Simulation summary

SCAN predicts that Ti2TaPd3Si3 in Amm2 (strained +1.5% in shear between [010] and [100]) has a density of states within about 0.2 eV of the Fermi level of 0.448 states/eV per atom.